Calculated properties

Q: What does GGA-PBEsol give for CuAu-ordered AlGaAs2 (P-4m2)?
A: The ρ is 4.485 g/cm^3, the mean distance to the closest neighbouring atom is 2.456 Å, the lattice parameter along the a axis is 4.013 Å, the lattice constant c is 5.667 Å and the mean interatomic distance between arsenic and its 4 nearest neighbouring atoms is 2.456 Å.

Task: estimate the GGA-PBE result for GaLi4BSb2 (R-3m) ((1,1) superlattice).
Answer: ρ 4.223 g/cm^3, mean distance to the closest neighbouring atom 2.698 Å, lattice parameter along the a axis 4.617 Å, lattice constant c 22.48 Å, mean interatomic distance between gallium and its 8 nearest neighbouring atoms 2.904 Å and mean interatomic distance between boron and its 8 nearest neighbouring atoms 2.745 Å

Task: estimate the GGA-PBE result for PbSnSTe (Pm) ((2,2) superlattice).
Answer: ρ 6.247 g/cm^3, mean distance to the closest neighbouring atom 2.853 Å, lattice parameter along the a axis 4.580 Å, b lattice parameter 4.360 Å, lattice constant c 12.95 Å and lattice angle β of the conventional cell 93.13 degrees

Q: What does PBE+D3(BJ) give for ZrBr2Cl2 (P2) (2 + 2 superlattice)?
A: The ρ is 3.530 g/cm^3, the mean distance to the closest neighbouring atom is 2.466 Å, the lattice parameter along the a axis is 6.566 Å, the b lattice parameter is 7.663 Å, the lattice constant c is 12.29 Å and the lattice angle β of the conventional cell is 101.4 degrees.

Q: What does GGA-PBEsol give for AgNaTe (P4/nmm)?
A: The ρ is 5.774 g/cm^3, the mean distance to the closest neighbouring atom is 2.978 Å, the lattice parameter along the a axis is 4.484 Å, the lattice constant c is 7.394 Å and the mean interatomic distance between tellurium and its 9 nearest neighbouring atoms is 3.067 Å.

Task: estimate the GGA-PBEsol result for GaAlP2 (P3m1).
Answer: ρ 3.245 g/cm^3, mean distance to the closest neighbouring atom 2.360 Å, lattice parameter along the a axis 3.848 Å, lattice constant c 6.333 Å and mean interatomic distance between phosphorus and its 4 nearest neighbouring atoms 2.362 Å

Task: estimate the GGA-PBE result for Ni2CoFeMn (Pc) ((2,2) superlattice).
Answer: ρ 8.244 g/cm^3, mean distance to the closest neighbouring atom 2.478 Å, lattice parameter along the a axis 6.245 Å, b lattice parameter 5.138 Å, lattice constant c 8.406 Å and lattice angle β of the conventional cell 120.9 degrees

Q: What does GGA-PBEsol give for Ni2PtPdCo2 (P3m1) ((2,2) superlattice)?
A: The ρ is 12.20 g/cm^3, the mean distance to the closest neighbouring atom is 2.479 Å, the lattice parameter along the a axis is 2.610 Å, the lattice constant c is 24.77 Å, the mean interatomic distance between palladium and its 12 nearest neighbouring atoms is 2.615 Å and the mean interatomic distance between platinum and its 12 nearest neighbouring atoms is 2.624 Å.